Pr2TcO5 (I4/m); DFT-HSE06 (remark: 4f levels left out); calculated E_gap: 1.93 eV
Ca2IrAs (Amm2); r²SCAN+rVV10; calculated E_gap: 0.00 eV